Simulation summary

r2SCAN gives monoclinic Co<sub>3</sub>RhSi<sub>2</sub> (P2<sub>1</sub>/m) (treated as non-magnetic) a formation energy from the elements of -0.36 eV atom⁻¹.